DFT results

When SiH$_{2}$I$_{2}$(ads) → SiHI$_{2}$(ads) + H(ads) on Si-terminated NiSi$_{2}$(111), CH$_{2}$CHCH$_{2}$-precovered at 5.2 nm⁻² (cell cross-section 1.15 nm^2) is calculated with RPBE//rev-vdW-DF2 (remark: the surface itself rearranges; the layer has a lower arrangement that the search missed; the search may have missed a lower arrangement of the layer; the barrier may be too low, as DFT didn't follow the whole path; the reactant is unbound in this method, so this means little), the E$_{a}$ from the adsorbed reactant is 1.61 eV. We ran r²SCAN+rVV10//rev-vdW-DF2 on the reaction Si(CH3)3* → Si(CH3)2* + CH3* on Al/Cu-terminated η2-CuAl(001) (axes b < c < a) (remark: the same calculation in rev-vdW-DF2 missed its lab check) and found that its E$_{a}$ from the adsorbed reactant is 0.81 eV. We ran r²SCAN+rVV10//rev-vdW-DF2 on the H-loss step CH$_{2}$N* → HCN* + H* on the ScSi(010) slab (Sc/Si-terminated, bulk cell edges c < a < b) (remark: the same calculation in rev-vdW-DF2 missed its lab check) and found that its E$_{a}$ from the adsorbed reactant is 0.86 eV. We ran optB88-vdW//rev-vdW-DF2 on the dissociation of AlH(CH$_{3}$)$_{2}$* into AlH(CH$_{3}$)* and CH$_{3}$* on the Al-terminated Al$_{3}$Ta(110) slab precovered by CH$_{3}$O at 8.6 per nm² (cell cross-section 1.4 nm^2) (remark: the same calculation in rev-vdW-DF2 missed its lab check on clean surfaces' barriers; the surface itself rearranges; the layer rearranges into a higher form than its reference, and a lower one may exist; an adsorbed state may be short-lived; the layer has a lower arrangement that the search missed; only an estimate, as no saddle converged) and found that its E$_{a}$ from the adsorbed reactant is 1.30 eV. When the reaction AlH(CH$_{3}$)$_{2}$* → AlH(CH$_{3}$)* + CH$_{3}$* on Al-terminated RuAl(100) precovered with 6.5 CH$_{3}$ per nm² (cell cross-section 1.07 nm^2) is calculated with r²SCAN+rVV10//rev-vdW-DF2 (remark: the same calculation in rev-vdW-DF2 missed its lab check on clean surfaces' barriers; the layer rearranges into a higher form than its reference, and a lower one may exist), the E$_{a}$ from the adsorbed reactant is 1.19 eV, the reverse activation energy relative to the separately adsorbed products is 0.42 eV, the transition-state energy referenced to the vapor-phase reactant is -0.40 eV and the transition-state destabilisation relative to the clean surface, both energies referenced to the gas (positive = less stable) is 1.03 eV. When the elementary step CH$_{3}$OH* → CH$_{3}$* + OH* over Ru(10$\bar{1}$5) at a PhEt precoverage of 1.8 per nm² (1.69 nm² cell, PhEt: ethylbenzene) is calculated with rev-vdW-DF2 (remark: this method missed its lab check on clean surfaces' barriers; only an estimate, as no saddle converged), the E$_{a}$ from the adsorbed reactant is 1.52 eV, the reverse activation energy relative to the separately adsorbed products is 2.87 eV and the transition-state energy referenced to the vapor-phase reactant is 0.87 eV. When dissociation of adsorbed Al(dmap)I2 into adsorbed AlI$_{2}$ and adsorbed dmap on Al-terminated NiAl(100) (dmap: 1-dimethylamino-2-propoxide) is calculated with rev-vdW-DF2 (remark: this method missed its lab check; close to its periodic image, so may depend on the cell's size), the E$_{a}$ from the adsorbed reactant is 0.70 eV and the transition-state energy referenced to the vapor-phase reactant is -2.24 eV. When the reaction Al(iPr-amd)I2* → AlI2* + iPr-amd* on Al-terminated Ni2Al3(10-11) (iPr-amd: N,N'-diisopropylacetamidinate) is calculated with r²SCAN+rVV10//rev-vdW-DF2 (remark: the same calculation in rev-vdW-DF2 missed its lab check; the barrier may be far too high, as the path may not begin at the reactant's lowest pose; only an estimate, as no saddle converged), the E$_{a}$ from the adsorbed reactant is 1.28 eV and the transition-state energy referenced to the vapor-phase reactant is -0.87 eV. When cyclo[CH(SiI)CHCHCHCH]* → Cp(ads) + SiI* on the Si-terminated (110) surface of Mo$_{5}$Si$_{3}$ is calculated with r²SCAN+rVV10//rev-vdW-DF2 (remark: the same calculation in rev-vdW-DF2 missed its lab check; a bond is so stretched that an adsorbate may be little more than its pieces; the barrier may be far too high, as the path may not begin at the reactant's lowest pose), the E$_{a}$ from the adsorbed reactant is 1.02 eV. We ran RPBE//rev-vdW-DF2 on the reaction Rh(CH2CHCH2)* → Rh* + CH2CHCH2* on Al/Rh-terminated RhAl(110) precovered with 3.0 Cl per nm² (cell cross-section 1.01 nm^2) (remark: the layer rearranges into a higher form than its reference, and a lower one may exist; DFT didn't follow the whole path) and found that its E$_{a}$ from the adsorbed reactant is 1.23 eV. When the reaction SiH(CH3)3* → SiH(CH3)2* + CH3* on Mo(110) precovered with 5.3 Br per nm² (1.12 nm² cell) is calculated with r²SCAN+rVV10//rev-vdW-DF2 (remark: the same calculation in rev-vdW-DF2 missed its lab check on clean surfaces' barriers; the layer rearranges into a higher form than its reference, and a lower one may exist; only an estimate, as no saddle converged), the E$_{a}$ from the adsorbed reactant is 0.58 eV. We ran r²SCAN+rVV10//rev-vdW-DF2 on the reaction Al(CH3CH(CH2)CH3)3* → Al(CH3CH(CH2)CH3)2* + CH3CH(CH2)CH3* on Al/Sc-terminated Al3Sc(111) precovered with 2.0 Me-amd per nm² (2.03 nm² cell, Me-amd: N,N'-dimethylacetamidinate) (remark: the same calculation in rev-vdW-DF2 missed its lab check on clean surfaces' barriers; the layer rearranges into a higher form than its reference, and a lower one may exist) and found that its E$_{a}$ from the adsorbed reactant is 0.48 eV, its transition-state energy referenced to the vapor-phase reactant is -0.18 eV and its transition-state destabilisation relative to the clean surface, both energies referenced to the gas (positive = less stable) is 1.17 eV.